Calculated properties

crystal; space group; case; functional; electron effective mass m* [m_e]
HfSeH2; R-3m; sheet, 3 layers; r2SCAN+rVV10; 0.62